First-principles data

1. ZnY$_{2}$Sc (#123): PBEsol volume per atom 25 Å³/atom
2. KBrF$_{6}$ (#148): r2SCAN+D4 volume per atom 14 Å³/atom
3. MgPd$_{3}$Ag$_{2}$ (#164): EAM (force field) volume per atom 17 Å³/atom
4. Au$_{2}$GaAlSe$_{4}$ (#121): vdW-DF-cx volume per atom 25 Å³/atom
5. Rb$_{2}$YScSe$_{4}$ (#10): vdW-DF2 volume per atom 31 Å³/atom
6. LaPd4Zn (Cmmm), -4.5% biaxial strain in the (100) plane: TM volume per atom 17 Å³/atom
7. RbKBr$_{2}$ (#225): r2SCAN volume per atom 33 Å³/atom
8. Sc2InAlN4 (Pm), -1% uniaxial strain along [010]: PBEsol volume per atom 13 Å³/atom